{"formula": "In₃PSb₂", "sg": "Imm2", "xc": "DFT (LDA)", "bulk modulus [GPa]": 54}